First-principles data

We ran r²SCAN+rVV10 on the reaction O-H* + BCl3 → O-BCl2* + HCl (first ligand exchange) on amorphous SiO2 with 4.1 OH/nm² (A = 1.45 nm² per surface cell) (remark: one patch of a glass that a learned potential made) and found that its Bader net atomic charge on the reacting B atom, transition state is 2.17 e and its Bader net atomic charge on the reacting Cl atom, transition state is -0.64 e.
We ran r²SCAN+rVV10 on the reaction BCl3 → BCl2* + Cl* (dissociative adsorption) on bare Cu(111) (0.88 nm² cell) and found that its Bader net atomic charge on the reacting B atom, transition state is 1.19 e and its Bader net atomic charge on the reacting Cl atom, transition state is -0.52 e.
When the reaction NH3(g) + CH3* → NH2* + CH4(g) (exchange with a surface group; the molecule's H atom bonds to the surface group's C atom, and the rest of the molecule stays on the surface) at a surface B atom next to Ga on H-passivated GaN(0001), except at the reaction site (H-covered to 0.75 monolayer, next to an H-covered Ga, 1.05 nm² periodic surface cell) is calculated with r²SCAN+rVV10, the Bader net atomic charge on the reacting B atom, transition state is 2.13 e, the Bader net atomic charge on the reacting C atom, transition state is -0.42 e, the Bader net atomic charge on the reacting N atom, transition state is -1.25 e and the Bader net atomic charge on the reacting H atom, transition state is 0.37 e.
We ran r²SCAN+rVV10 on the reaction BH3 → BH2* + H* (dissociative adsorption) on uncovered TiN(100) surface (A = 1.16 nm² per surface cell) and found that its Bader net atomic charge on the reacting B atom, transition state is 1.65 e and its Bader net atomic charge on the reacting H atom, transition state is -0.51 e.
We ran r²SCAN+rVV10 on the reaction F* + BF2* → BF3 (ligand's removal by a reducing agent's fragment; following BF3 → BF2* + F*; the grafted B is bonded to two W of the surface) on W(110) clean surface (A = 1.13 nm² per surface cell) and found that its Bader net atomic charge on the reacting B atom, transition state is 1.36 e.